formula, space group, system, method, remark, result
amorphous In-Ga oxide (In:Ga = 1:2), -, "Ga atom (bonded to 5 O; 3.92 Å from the defect) (the higher in coupling of 2 such) at an O vacancy holding one H (charge +1; as H on metal; the missing O was bonded to 3 In and 1 Ga; nearest metals Ga at 1.9 Å, In at 2.1 Å, In at 2.3 Å, In at 2.7 Å and In at 3.6 Å)", LAK on r2SCAN geometries, such values missed their lab check; a learned potential made the glass, gallium-71 quadrupolar coupling C_Q -11.6 MHz
amorphous In-Ga oxide (In:Ga = 1:5), -, "O atom (neighbours Ga at 1.82 Å (which has 4 O), Ga at 1.89 Å (4 O), Ga at 2.12 Å (5 O); 2.59 Å from the defect) at an O vacancy (charge 0; the missing O was bonded to 3 Ga; nearest metals Ga at 1.4 Å, Ga at 1.7 Å, Ga at 2.1 Å, Ga at 3.1 Å and Ga at 3.6 Å), 1 eV broadening, energy scale calibrated to ZnO's measured peak", r2SCAN with a full core hole, not checked against measurements; a learned potential made the glass, O K-edge absorption cross section at the 1st of 4 peaks 0.43 Mb; X-ray absorption cross-section σ at the 2nd of 4 O K-edge peaks 1.13 Mb; peak absorption cross section σ_peak at the oxygen K edge (3rd peak out of 4) 0.71 Mb; O K-edge XAS peak cross-section (peak 4 of 4) 0.59 Mb
Nb interstitial in a-W2C, -, "relaxed from the largest voids, site-averaged", r2SCAN, a learned potential made the glass, q_Bader(Nb) at the lowest-barrier saddle point 1.18 e; Nb Bader volume in the transition state for the lowest-barrier migration hop 13.4 Å^3; m_Nb at the transition state (TS) of the lowest-barrier hop 0 μ_B; minimum Nb–neighbour separation at the saddle point of the most facile hop 2.17 Å
the reaction N2H4* → 2 NH2* on Ir(111) precovered with 1.9 acac per nm², -, "1.61 nm² cell, acac: acetylacetonate", harmonic transition-state theory on r2SCAN+rVV10//rev-vdW-DF2, the same calculation in rev-vdW-DF2 missed its lab check on clean surfaces' barriers; any barrier to entering the layer is left out, "log10 of the reactive sticking probability at 300 °C, assuming no blocking by the layer 0.0"
Si vacancy near the heterointerface of Si0.5Ge0.5 coherently grown on Si(001), -, "2.0 Å into Si from interface 1, 4-fold Si-coordinated site", HSE06, one site in one model; one charge is only metastable; a nearby site is lower; a lower state of another sort isn't counted; this method missed its lab check, "vertical transition level relative to the valence band maximum of Si0.5Ge0.5, q = +2 → +1 -0.29 eV; Franck-Condon relaxation energy in charge state +1 after the vertical transition from +2 0.12 eV; ΔQ between the relaxed geometries of charge states +2 and +1 5.0 amu^½ Å"
"Mo(110), with half a layer of O in threefold hollows (2×1)", -, "C atom (bonded to 3 H and C; one of 3 alike) of intact adsorbed tBuCOOH, coverage 0.89 per nm²", r2SCAN ΔSCF on r2SCAN+rVV10 geometries, "not checked against measurements; the hole is probably overscreened in this small cell; a charge-transfer final state, so the main line may lie higher", "core-level C 1s binding-energy shift (relative to C bonded to 3 H and C in gaseous tBuCOOH, a mean over 3 such atoms, after adding the adsorbate-free surface's work function) 0.11 eV; final-state (screening) part of the C 1s shift (relative to C bonded to 3 H and C in gaseous tBuCOOH, a mean over 3 such atoms, after adding the adsorbate-free surface's work function) -0.88 eV"
clean (110) surface of tungsten, -, "C atom (in C4H12N2Ti; bonded to 3 H and N; one of 4 alike) of the adsorbed product of the step Ti(NMe2)3* → Ti(NMe2)2* + NMe2* (earlier: Ti(NMe2)4 dissociates at its bond to NMe2), at a coverage of 0.88/nm²", r2SCAN on r2SCAN+rVV10 geometries, the product may have lower forms, ground-state Bader charge of C 0.29 e; atoms-in-molecules (AIM) charge on C with the core vacancy present and its charge counted -0.81 e; gain in QTAIM electron population of the adsorbate due to the core hole (exaggerates the charge transfer) 0.62; range (max − min) of C 1s shifts over like atoms in the initial-state approximation 0.28 eV
a single Ti adatom at a close-packed step of V(110), -, -, PBEsol, the same calculation in r2SCAN+rVV10 missed its lab check on barriers, "hop barrier on the terrace at the top of the step 0.141 eV; E_a for hopping along the step foot 0.194 eV; barrier for adatom descent by rolling over the step edge, from the upper-edge site 1.151 eV; additional step-edge barrier for hopping down, taken as descent saddle energy minus terrace saddle energy 1.124 eV; energy barrier for an adatom at the upper step edge to descend by exchange with a step-edge atom 0.374 eV; Ehrlich–Schwoebel barrier for exchange (step-descent saddle energy minus terrace saddle energy) 0.348 eV"
amorphous InGaZnO4 (cooled at 3 K/ps), -, "In atom (bonded to 5 O; to 6 O without the defect; 3.98 Å from the defect) at an O vacancy with one H 4.4 Å away (charge +1; as H on metal; the missing O was bonded to 2 Ga and 1 Zn; the metals nearest to the vacant site are Ga at 1.8 Å, Ga at 2.0 Å, Zn at 2.7 Å, Zn at 2.9 Å and Zn at 3.2 Å)", r2SCAN, "not checked against measurements; a learned potential made the glass; without the cell's charged background, about 0.2 eV higher per unit of positive charge; with the core hole its sign may differ", In 1s BE shift (initial state only) vs. mean In BE of the defect-free film 0.07 eV; defect-induced initial-state shift in the In 1s binding energy of the same atom 0.56 eV
"Si(100)-(2×1), with one Cl on each dimer atom, then modified (Cl replaced by F: 0.8 per nm²)", -, "recoil ejection of SiF from the surface, kick along the outward normal to the group SiF as a whole, which has 3 Si-Si bonds to the surface and whose Si lies 1.95 Å below the highest atom, 1.18 nm² cell at 0 K", r2SCAN+rVV10 on r2SCAN geometries, the same calculation in r2SCAN missed its lab check on differences between elements' cohesive energies, energy cost of removing a neutral SiF group with both fragment and surface held rigid 6.45 eV
4H-SiC, P63mc, "O on C's site next to Sc on Si's site, 4H polytype, charge 0, spin 1/2, on the hexagonal site of C and the quasi-cubic site of Si, about C1 symmetry, nucleus: Si with 4 C at 1.87 to 1.89 Å, 2.92 Å from the atom with the most spin", HSE06, the isotropic part lacks core polarization, smallest-magnitude principal value of the ²⁹Si hyperfine tensor -44.7 MHz; ²⁹Si hyperfine parameter A_2 (principal values ordered by magnitude) -45.9 MHz; ²⁹Si HF tensor principal value A_ii (largest in magnitude) -55.3 MHz
SiH3Cl adsorbed on Si-terminated IrSi(011) (axes b < a < c) precovered with 10.2 F per nm², -, simulation cell of 1.57 nm² in the surface plane, rev-vdW-DF2, the surface itself rearranges; the layer rearranges into a lower form than its reference; an adsorbed state may be short-lived; it may split as it lands; the layer has a lower arrangement that the search missed; the search may have missed a lower arrangement of the layer; may include a further rebuilding of the surface, "d_min(H–Ir), adsorbate H to surface Ir 1.89 Å; maximum Si-H bond length within the adsorbate 1.57 Å; Si–Cl bond length in the adsorbate 2.04 Å"
clean Ge(001)-2x1, -, "reaction Si3H8(g) → SiH(SiH3)2* + H* (dissociative adsorption; SiH(SiH3)2 goes to the Sn atom and H to the Ge atom) at the two atoms of one dimer (bare Ge and bare Sn), 2.56 nm² slab cell", r2SCAN+rVV10, not checked against measurements, "reactant adsorption energy (negative if bound) -0.71 eV; reaction energy at the most stable site found, from separated reactants to product -1.76 eV"
dissociation of adsorbed SiH3CH3 into adsorbed SiH2CH3 and adsorbed H on the Si-terminated (011) surface of MnP-type RhSi (b < a < c setting) precovered with 20.2 Rh per nm², -, simulation cell of 1.58 nm² in the surface plane, harmonic transition-state theory on RPBE//rev-vdW-DF2, it may split as it lands; the saddle has no imaginary mode on a rigid slab; the saddle is mainly another motion than the bond's breaking; further bonds break past the saddle, log10 of the rate constant of the forward reaction in s⁻¹ at 200 °C 11.9; log10 of the rate constant of the forward reaction in s⁻¹ at 300 °C 12.0; log10 of the rate constant of the forward reaction in s⁻¹ at 400 °C 12.1
alpha-aluminum oxide, "R-3c, rhombohedral", "cobalt on the aluminum site (Co(Al)), charge +1, spin 1/2, about C3 symmetry, nucleus: Al with 6 O at 1.84 to 1.98 Å, 2.8 Å from the atom with the most spin, mean of 3 alike", HSE06, the isotropic part lacks core polarization, aluminum-27 A-tensor principal value closest to zero 4.01 MHz; ²⁷Al principal hyperfine constant A_ii (middle in magnitude) 4.14 MHz; largest-magnitude principal value of the ²⁷Al hyperfine tensor 7.75 MHz
bilayer of H-WSTe (S-W-Te from the bottom) on H-WSTe (Te-W-S from the bottom) sliding from AbA BcB to AbA CaC stacking, -, "site order: bottom to top, uppercase = anion", rev-vdW-DF2, the same calculation in r2SCAN+rVV10 missed its lab check; sensitive to the choice of valence shells, "domain wall (DW) width (shear type, Frenkel-Kontorova estimate) 3.88 nm"